Computed values

formula & case & functional & remark & migration barrier (within the (0 0 1) plane) [eV] \\
\hline
wurtzite GaN & migration of the Sn$_{Ga}$–v$_{Ga}$ pair, charge state -2 & RPA+ on HSE06's orbitals & this method missed its lab check & 2.45 \\